Calculated properties

Calculations on a surface Ga atom (bonded to 3 O, and to C of the adsorbate; 2.4 Å below the adsorbate-free surface's top heavy atom) beside reacted GaEt3 (split into C4H10Ga (on O) and C2H5 (on Ga)) on bare amorphous InGaZnO4 (coverage 0.86 per nm²) with r2SCAN+rVV10 (remark: one small patch, and a learned potential made the glass; other products may be lower) yield a shortest Ga–O bond of 1.86 Å, a Ga-O bond length (max) of 1.99 Å and a bond length between surface Ga and adsorbate C of 1.95 Å.